DFT results

HSE06 predicts that an As atom occupying a Hf site (AsHf) in melt-quenched amorphous O₆₆.₆₇Hf₁₆.₆₇Si₁₆.₆₇ (mean over sites) (remark: this method failed its lab check; a learned potential made the glass) has a transition level above valence band (+1/0) of 2.80 eV, a transition level below conduction band (+1/0) of 3.13 eV, a transition level above valence band (0/-1) of 1.84 eV, a transition level below conduction band (0/-1) of 4.10 eV, a transition level above valence band (+1/-1) of 2.32 eV and a transition level below conduction band (+1/-1) of 3.62 eV.

r²SCAN+rVV10 gives melt-quenched amorphous Ge₂₈Sb₁₃Te₅₃Se₆ (at.%) (remark: a learned potential made the glass) a density of 5.511 g/cm³, a Young's modulus of 24.322 GPa, a mean coordination of 2.774, a mean bond length of 2.734 Å and a formation energy of 0.011 eV/atom.